Simulation summary

CuCdGaS₃ (space group Cm), Li_Cd, in the growth that favours it most / r2SCAN with HSE06 band edges / defect formation energy ΔHD,q (q = 0, EF = EV): 0.56 eV / defect formation energy ΔHD,q (q = -1, EF = EV): 0.63 eV
Mg₃ZnO₄ (space group Cm), Znᵢ, in the growth that favours it most / r2SCAN with HSE06 band edges (remark: further charges may be stable) / E_form (EF at midgap): 2.18 eV
GaGeSbSe (space group P3m1) / r2SCAN+rVV10 / exfoliation energy (E_exf): 15.5 meV Å⁻² / exfoliation energy: 52 meV per atom / exfoliation energy for a more favorable stacking order: 16.0 meV Å⁻² / vacuum level difference between the two sides of the monolayer: 0.07 eV
Co4Ni (space group I4/m), (101) surface, ending in half a plane of Ni over Co / r2SCAN / azimuthally averaged tensile surface stress: 1.8 N/m
MgGa₂Se₂S₂ (space group R3̄m), Mg_Ga / r2SCAN+rVV10 with HSE06 band edges / unpaired-spin count for q = +1: 0.00 / unpaired-spin count for q = 0: 1 / unpaired-spin count for q = -1: 0.00
Mn₄As₃ (001) (space group C2/m), a half-occupied layer of Mn termination above Mn and As and, on the other side, a half-occupied layer of Mn termination above As, Mn, As, Mn and MnAs / r2SCAN / avg. surface energy γs: 0.84 J/m² / mean direction-averaged surface stress (tensile positive): 0.3 N/m
SrPdAgGe₂ (001) (space group I4̄m2), a half-occupied layer of Sr termination above Ge / r2SCAN / work function φ: 2.37 eV
CsSeCN (100) (space group Pnma), Se termination above C (out of CsC), N, Cs (out of CsC) and Se, from the bulk band edges / r2SCAN+rVV10 / conduction band minimum below the vacuum level: 2.55 eV
low quartz (SiO₂), As_Si–Zr_Si complex / PBE0 (remark: the host may rearrange around As_Si–Zr_Si(-1)) / transition level ε(+1/-1) measured from the VBM: 4.41 eV
TaRhSn (331) (space group F4̄3m), Ta termination above Rh / r2SCAN / work function φ: 4.20 eV
Zr₇P₄ (001) (space group C2/m), Zr termination above Zr and P / r2SCAN / work function φ: 3.57 eV
Fe0.25Co0.75Si (space group P213), random alloy / r2SCAN / formation energy from the elements: -0.43 eV/atom
MgHfO₃ (011̄2) (space group R3̄), 2 O termination above MgHf, from the bulk band edges / r2SCAN / conduction band minimum below the vacuum level: 0.82 eV
cuprite (Cu₂O), N_O–V_O complex / HSE06 / E_bind (positive if bound) for p-type limit, EF = Ev: -0.01 eV / E_bind (positive if bound) for EF = Ev + Eg/2: 0.12 eV / E_bind (positive if bound) for n-type limit, EF = Ec: 0.12 eV / E_bind (positive if bound) for neutral pair from neutral constituents: 0.03 eV
sinoite (Si₂ON₂), La_Si, in the growth that favours it most / r2SCAN with HSE06 band edges (remark: further charges may be stable) / defect formation energy ΔHD,q (q = 0, EF = EV): 6.30 eV / defect formation energy ΔHD,q (q = -1, EF = EV): 8.36 eV / defect formation energy ΔHD,q (q = -2, EF = EV): 15.43 eV
Cu₂Sc₂O₅ (110) (space group Pna2₁), CuO termination above a half-occupied layer of Sc₂O₂ and ScO₃ / r2SCAN / perpendicular relaxation of the outermost copper atoms away from the slab's central plane: -0.35 angstrom / perpendicular relaxation of the outermost oxygen atoms away from the slab's central plane: -0.12 angstrom